DFT results

* (11-20) MgLa2NbO6 surface in No. 148, 8.6 Å film: r²SCAN+rVV10 (remark: doubtful: it includes the strain energy of another functional's geometry) surface energy γ 1.3 J/m2
* HfSn2GeO8 in No. 71, point defect Ge_Sn⁰, 24-atom cell, from the pure elements: r2SCAN meta-GGA formation energy 0.6 eV
* Cs2TaBr6 in No. 225, point defect Ta_i⁰, 36-atom cell: DFT (PBEsol) DOS near E_F (about ±0.4 eV) 0.638 states/eV per atom
* Ti5Se4 in No. 87, point defect N_Se, 1 in 12: MS-B86bl DOS near E_F (about ±0.4 eV) 0.719 states/eV per atom
* spinel CdIn2O4, point defect Ti_i⁰, 28-atom cell: r2SCAN meta-GGA (remark: doubtful: a label or description may not fit the structure that was computed) calculated largest E_g near the Fermi energy 0.858 eV
* Y6IrO12 in No. 148, point defect Hf_Y, 1 in 12: HSE06 hybrid DFT calculated largest E_g near the Fermi energy 2.244 eV, calculated electronic gap between occupied and empty levels 1.335 eV, net spin magnetisation per cell 5 μB, largest local spin magnetic moment μ_spin 1.280 μB
* Co2HfSi2 in No. 139, point defect Ca_Hf, 1 in 5: BLYP DOS near E_F (about ±0.4 eV) 0.557 states/eV per atom
* (11-20) RbAu3Si surface in No. 160, 17.0 Å film: TASK calculated E_g 0.0 eV
* Co5NiS8 in No. 119, point defect Ni_S⁰ (next to 3 Co and 1 Ni), 28-atom cell, from the pure elements: DFT (PBEsol) formation energy 3.5 eV
* ZnTe in No. 129: r²SCAN+rVV10 bulk modulus 22 GPa; vs measured: ZnTe (cubic ZnS type, F-43m): bulk modulus = 51 GPa (mean cation polyhedral modulus, equals crystal's by symmetry)
* Zn2InPN4 in No. 31, point defect Hg_In, 1 in 4: DFT (PBEsol) (remark: doubtful: the moment doesn't fit the electron count, so bands are partly filled on this k-mesh) net spin magnetisation per cell 0.523 μB, largest local spin magnetic moment μ_spin 0.076 μB
* (110) RhPdZnAl surface in No. 99, 6.4 Å film: BEEF-vdW E_vac − E_F 4.9 eV